Ruddlesden-Popper Sr4Ti3O10 with 1 K for Sr and 1 Ta for Ti in 2 formula units, lowest arrangement found, stress-free, space group C2, the ideal Ruddlesden-Popper cell's axes a ≤ b by GGA-PBEsol (remark: not checked against measurements; the cell is polar, so this may be a frozen ferroelectric's response; includes local shifts around the defects) -> P_ion (formal charges) 8.0 μC/cm2
rutile-phase TiO₂ containing 1 Er in place of Ti and 1 F in place of O per 8 formula units, lowest arrangement found, stress-free, space group Cm, the ideal rutile cell's axes a ≤ b by DFT-LDA (remark: not checked against measurements; functionals disagree on how polar it is; the cell is polar, so this may be a frozen ferroelectric's response; undoped rutile TiO2 comes out much too soft; includes local shifts around the defects) -> P_ion (formal charges) 9.0 μC/cm2
rutile TiO2 with 4 V for Ti and 1 Ti vacancy in 16 formula units, lowest arrangement found, stress-free, space group C2, the ideal rutile cell's axes a ≤ b by r²SCAN+rVV10 (remark: not checked against measurements; functionals disagree on how polar it is; the cell is polar, so this may be a frozen ferroelectric's response; undoped rutile TiO2 comes out much too soft; includes local shifts around the defects) -> P_ion (formal charges) 4.9 μC/cm2
perovskite-type BaZrO₃ with 1 Ca on the Zr sublattice and 1 vacancy on the O sublattice per 8 formula units, lowest arrangement found, stress-free, space group Pm, pseudocubic axes a ≤ b ≤ c by r²SCAN+rVV10 (remark: not checked against measurements; the cell is polar, so this may be a frozen ferroelectric's response; includes local shifts around the defects) -> P_ion (formal charges) 1.8 μC/cm2
perovskite SrTiO3 with 1 Bi for Sr and 1 Sc for Ti in 8 formula units, one quasi-random cell, stress-free, space group R3, pseudocubic axes a ≤ b ≤ c by r²SCAN+rVV10 (remark: not checked against measurements; the cell is polar, so this may be a frozen ferroelectric's response; omits the quantum motion that keeps real SrTiO3 non-polar; includes local shifts around the defects) -> P_ion (formal charges) 25.2 μC/cm2
Bi/Li-substituted BaTiO₃ in the perovskite structure (1 Ba-site Bi and 1 Ba-site Li per 8 f.u.), lowest arrangement found, stress-free, space group P4mm, pseudocubic axes a ≤ b ≤ c by DFT-LDA (remark: not checked against measurements; the cell is polar, so this may be a frozen ferroelectric's response; includes local shifts around the defects) -> P_ion (formal charges) 36.2 μC/cm2
CaTiO₃ in the perovskite structure with 1 Sr and 1 Hf substituting for Ca and Ti, respectively, per 8 f.u., one quasi-random cell, stress-free, space group P1, pseudocubic axes a ≤ b ≤ c by DFT-LDA (remark: not checked against measurements; the perovskite cell's tilts and polarity may come from its cation order; the cell is polar, so this may be a frozen ferroelectric's response; includes local shifts around the defects) -> P_ion (formal charges) 5.9 μC/cm2
SrTiO₃ in the perovskite structure with 6 Ca and 6 Zr substituting for Sr and Ti, respectively, per 8 f.u., one quasi-random cell, stress-free, space group P1, pseudocubic axes a ≤ b ≤ c by r²SCAN+rVV10 (remark: not checked against measurements; the perovskite cell's tilts and polarity may come from its cation order; the cell is polar, so this may be a frozen ferroelectric's response; omits the quantum motion that keeps real SrTiO3 non-polar; includes local shifts around the defects) -> P_ion (formal charges) 8.5 μC/cm2
rutile TiO2 with 4 interstitial H and 1 Ti vacancy in 16 formula units, lowest arrangement found, stress-free, space group P1, the ideal rutile cell's axes a ≤ b by GGA-PBEsol (remark: not checked against measurements; the rutile cell can't hold a distortion that may lower it; the cell is polar, so this may be a frozen ferroelectric's response; undoped rutile TiO2 comes out much too soft; includes local shifts around the defects) -> P_ion (formal charges) 8.5 μC/cm2
anatase TiO₂ with 4 Ti replaced by V and 1 Ti vacancy per 12 f.u., lowest arrangement found, stress-free, space group P1, the ideal anatase cell's axes a ≤ b by r²SCAN+rVV10 (remark: not checked against measurements; the cell is polar, so this may be a frozen ferroelectric's response; includes local shifts around the defects) -> P_ion (formal charges) 15.4 μC/cm2
rutile-type TiO₂ with 1 Ga and 1 Sb substituted on the Ti sublattice per 16-formula-unit cell, lowest arrangement found, stress-free, space group Fmm2, the ideal rutile cell's axes a ≤ b by DFT-LDA (remark: not checked against measurements; the cell is polar, so this may be a frozen ferroelectric's response; undoped rutile TiO2 comes out much too soft; includes local shifts around the defects) -> P_ion (formal charges) 1.4 μC/cm2